| Compound | Space group | Case | Method | Remark | Result |
|---|---|---|---|---|---|
| PdCu4 | I4/m | +0.75% uniaxial strain along [001] | OFR2 | - | average DOS within approximately ±0.2 eV of the Fermi level 0.322 states/eV per atom; E(ε) − E(0) 0.205 meV per atom; uniaxial tensile stress (negative in compression) 0.567 GPa |
| HgYAuGa | F-43m, no. 216 | - | M11-L | - | average DOS within approximately ±0.2 eV of the Fermi level 0.389 states/eV per atom |
| Zr2Ni2Si | Immm, no. 71 | - | rev-vdW-DF2 | - | average DOS within approximately ±0.2 eV of the Fermi level 0.894 states/eV per atom |
| CaAuMnSi2 | I-4m2 | - | HSE03 | - | average DOS within approximately ±0.2 eV of the Fermi level 0.207 states/eV per atom; spin polarisation near the Fermi level 18.75 %; isotropic shear modulus μ (Hill approximation) 49.98 GPa; E_VRH 125.5 GPa; elastic constant C11 156.2 GPa; elastic constant C12 33.36 GPa |
| CsRbAuF6 | Cm, no. 8 | - | OFR2 | doubtful: the average over energy may be far from the value at the Fermi level itself, and can even change the other way | average DOS within approximately ±0.2 eV of the Fermi level 0.595 states/eV per atom |
| LaCuAs2 | R-3m, no. 166 | cell parameters taken from LaIrAs2 | r²SCAN | - | average DOS within approximately ±0.2 eV of the Fermi level 0.959 states/eV per atom; ⟨v_F⟩ 4.470 10⁵ m/s; Drude plasma energy ħω_p averaged over directions 5.397 eV; Drude plasma frequency for light polarized in the basal plane 5.665 eV; Drude plasma frequency for light polarized along c 4.816 eV; ρ_0λ averaged over transport directions 8.644 10⁻¹⁶ Ω m² |
| VNb2 | I4/mmm, no. 139 | - | rev-vdW-DF2 | - | average DOS within approximately ±0.2 eV of the Fermi level 1.601 states/eV per atom; ⟨v_F⟩ 3.815 10⁵ m/s |
| TiMo7 | P4/mmm, no. 123 | ε_biax = -3% in the (001) plane | BLYP | - | average DOS within approximately ±0.2 eV of the Fermi level 0.539 states/eV per atom |
| CaAg2In | Fm-3m, no. 225 | pressure: 4.5 GPa | GGA-PBEsol | - | average DOS within approximately ±0.2 eV of the Fermi level 0.419 states/eV per atom; ⟨v_F⟩ 8.010 10⁵ m/s |
| Ba2AuTlO4 | P4/mmm, no. 123 | - | GGA-PBEsol | - | average DOS within approximately ±0.2 eV of the Fermi level 0.041 states/eV per atom |
| CuNi4AlP | P4/mmm | on the lattice of PdNi4AlP | rVV10 | - | average DOS within approximately ±0.2 eV of the Fermi level 0.470 states/eV per atom |
| Pd2LiSn | Fm-3m | - | r²SCAN+rVV10 | - | average DOS within approximately ±0.2 eV of the Fermi level 0.372 states/eV per atom; ⟨v_F⟩ 9.311 10⁵ m/s |